FeTe2 (space group Pa-3) by DFT (r2SCAN) => energy of formation 0.0 eV/atom; vs lab value: FeTe2 (Pnnm): formation enthalpy = -17.2 kcal/mol (298 K)